Calculated properties

DFT-r2SCAN gives tetragonal MoSi₂ (I4/mmm) (C11b-type, sheared along [100] on the (011) plane, remaining stresses relaxed to zero) an E_strain at shear strain γ = 1.4% of 1.7 meV per atom, an E_strain at shear strain γ = 3.5% of 10.4 meV per atom, an E_strain at shear strain γ = 7% of 41.3 meV per atom, an E_strain at shear strain γ = 10.5% of 91.3 meV per atom and an E_strain at shear strain γ = 14% of 157.7 meV per atom. r2SCAN+rVV10 predicts that wurtzite Al₀.₇₅Sc₀.₂₅N doped with 2.08% La on the cation sites (zero external stress, single Al₃₅Sc₁₂LaN₄₈ SQS cell, lowest-lying free (unconstrained) switching path found, 48-f.u. cell) has a transition-state cell volume normalised by the number of cation sites of 23.21 Å³, a c/a ratio at the saddle point of 1.569 and a calculated energy gap (at the transition state) of 3.15 eV. optB88-vdW//rev-vdW-DF2 gives the CHCHCCHCH adsorbate on (021)-oriented C49 TiSi₂ terminated by its Si plane (lattice constants a < c < b) (remark: the same calculation in rev-vdW-DF2 missed its lab check) a formation energy referenced to gas-phase CH₄ and H₂ of 4.60 eV. DFT-r2SCAN gives an H atom (neighbours In at 1.79 Å (which has 5 O), In at 1.79 Å (5 O); nearest O at 2.45 and 2.49 Å) at interstitial H (charge -1; as H on metal; nearest metals In at 1.8 Å, In at 1.8 Å, Ga at 2.7 Å, Ga at 3.1 Å and In at 3.2 Å) in amorphous form of InGaZnO₄ (remark: such values missed their lab check, which had only other elements; a learned potential made the glass; usually not the lowest form at this charge) a C_Q(²H) of 0.105 MHz and an EFG asymmetry parameter η of 0.04.